{"formula": "amorphous InGaZnO₄ generated with a cooling rate of 270 K/ps", "case": "O atom (bonded to 3 Ga at 1.86 to 1.91 Å), pristine structure from quench run 2", "xc": "r²SCAN with semicore states", "remark": "such values missed their lab check; a learned potential made the glass", "¹⁷O quadrupole coupling constant (C_Q) [MHz]": 5.31}